Simulation summary

CeYC2Br2 (Cm) | r2SCAN+rVV10 | net magnetic moment 0.16 μB/atom
AgCrO2F2 (No. 11) | r2SCAN + SOC | magnetic anisotropy constant 0.20 MJ/m³ | magnetic anisotropy energy 0.093 meV per magnetic atom
AgCoPdO4 (No. 74) | r2SCAN+U | formation energy -0.74 eV/atom
CsPaCl6 (No. 216) | r2SCAN+rVV10 | mean Bader basin volume (Cs) 37.0 Å³ | mean Bader basin volume (Pa) 17.4 Å³ | mean Bader basin volume (Cl) 33.5 Å³
AuRhF6 (C2/m) | r2SCAN+rVV10 | net magnetic moment 0.00 μB/atom
Sc3Mg6Ag (No. 11) | r2SCAN | nearest neighbours (Mg–Ag) 2.85 Å | nearest neighbours (Mg–Mg) 2.97 Å | nearest neighbours (Sc–Mg) 3.01 Å
Ca2IrGa12 (No. 123) | r2SCAN | unscreened plasma energy of free electrons 4.93 eV | least unscreened plasma energy over polarisations 2.59 eV | lowest plasmon 14.06 eV | sunlight absorbed by an opaque piece 37 % | daylight through a 10 nm film 16 % | width of hyperbolic range 0.00 eV
C8H15NO6 (No. 1) | r2SCAN + SOC | valence spin splitting 0.00 meV | conduction spin splitting 0.00 meV
Eu2Zn2As3 (No. 12) | r2SCAN | colour CIELAB (L*) 66 | colour CIELAB (a*) 0.00 | colour CIELAB (b*) -5 | colour CIELAB (C*) 5
Y6Al2CO (No. 225) | r2SCAN | plasma frequency 3.12 eV | rms Fermi velocity 4.49 ×10⁵ m/s | resistivity times mean free path 22.8 ×10⁻¹⁶ Ω m²
AcPd2Al3 (No. 191) | r2SCAN | resistivity times mean free path along worst axis 15.7 ×10⁻¹⁶ Ω m²
AgPdIrF6 (No. 102) | r2SCAN | nearest neighbours (Ir–F) 2.00 Å | nearest neighbours (Pd–F) 2.22 Å | nearest neighbours (Ag–F) 2.31 Å
Cs3CeY2Se6 (C2/m) | r2SCAN+rVV10 shifted to the HSE06 gap | onset of direct absorption at 1 per μm 3.29 eV | calculated onset above band gap 0.58 eV | onset of direct absorption at 10 per μm 5.06 eV | direct absorption at 589 nm 0.00 per μm | efficiency of an ideal solar cell 0.5 μm thick by direct absorption 1.3 %
Zn2VO3(PO4) (No. 8) | r2SCAN shifted to the HSE06 gap | onset of direct absorption at 1 per μm 4.08 eV | calculated onset above band gap 0.16 eV | onset of direct absorption at 10 per μm 4.28 eV | direct absorption at 589 nm 0.00 per μm | efficiency of an ideal solar cell 0.5 μm thick by direct absorption 0.0 %
Ni5Pt2Cu (No. 139) | r2SCAN | magnetisation 0.51 T | spin polarisation at Fermi level -70 %
MnPd2Cu (Fm-3m) | r2SCAN | reflectance (450 nm) 47 % | reflectance (550 nm) 55 % | reflectance (633 nm) 62 % | reflectance (650 nm) 63 %
Cs2PbPuSe4 (P2/m) | r2SCAN+rVV10 | formation energy -1.38 eV/atom
La2NiOsO6 (R-3) | r2SCAN+U shifted to the HSE06 gap | refractive index at 589 nm (across c) 2.19 | refractive index at 589 nm (along c) 2.21
Mg3VIr4 (No. 123) | r2SCAN | Neel temperature 110 K | mean field temperature 186 K | Curie Weiss temperature 186 K | magnon bandwidth 266 meV
Lu(SeO3)F (No. 14) | r2SCAN | electron mass (at 10° from the normal to the bc plane) 1.0 m_e | electron mass (along b) 1.7 m_e | electron mass (at 10° from c) 3.6 m_e
UTiCl6 (No. 12) | r2SCAN+U+rVV10 | nearest neighbours (Ti–Cl) 2.50 Å | nearest neighbours (U–Cl) 2.66 Å
Ag2CdSnTe4 (No. 121) | r2SCAN+rVV10 | field gradient Vzz (Te) 41.2 ×10²¹ V/m² | field gradient's asymmetry (Te) 0.44
VNiGe (No. 194) | r2SCAN | largest spin moment within a sphere 1.73 μB | best other order less best altermagnet -0.2 meV per magnetic atom
Mg3Pd2Al9 (No. 71) | r2SCAN | states at the Fermi level 0.28 per eV per atom
K2AgTaS4 (No. 70) | r2SCAN+rVV10 | density 3.81 g/cm³
Ca3AgGa3Sn2 (No. 189) | r2SCAN | states at the Fermi level per eV per atom of its element (Ca 3d) 0.17 | states at the Fermi level per eV per atom of its element (Ag 4d) 0.042 | states at the Fermi level per eV per atom of its element (Ga 4s) 0.069 | states at the Fermi level per eV per atom of its element (Ga 4p) 0.20 | states at the Fermi level per eV per atom of its element (Sn 5s) 0.021 | states at the Fermi level per eV per atom of its element (Sn 5p) 0.21
Cs3RuF7 (No. 127) | r2SCAN | mean electron effective mass 24.00 m_e
K2Hg3IrO6 (C2/m) | r2SCAN | formation energy -0.82 eV/atom
MnIr3 (No. 139) | r2SCAN | elastic constant (C11) 444 GPa | elastic constant (C12) 226 GPa | elastic constant (C13) 189 GPa | elastic constant (C33) 475 GPa | elastic constant (C44) 197 GPa | elastic constant (C66) 224 GPa
C8H20Cl4CuN2O4 (No. 14) | r2SCAN+rVV10 | mean Bader basin volume (N) 12.6 Å³ | mean Bader basin volume (H) 5.0 Å³ | mean Bader basin volume (Cu) 11.1 Å³ | mean Bader basin volume (C) 7.7 Å³ | mean Bader basin volume (O) 18.2 Å³ | mean Bader basin volume (Cl) 29.1 Å³
La2Cu4AsP3 (No. 115) | r2SCAN | interband ε2 (0.5 eV) 15 | interband ε2 (0.75 eV) 11 | interband ε2 (1 eV) 12 | interband ε2 (1.25 eV) 13 | interband ε2 (1.5 eV) 11 | interband ε2 (2 eV) 19
Na2UO3 (C2/m) | r2SCAN+U shifted to the HSE06 gap | calculated onset above band gap 0.11 eV | onset of direct absorption at 10 per μm 3.63 eV | direct absorption at 589 nm 0.00 per μm | efficiency of an ideal solar cell 0.5 μm thick by direct absorption 8.9 %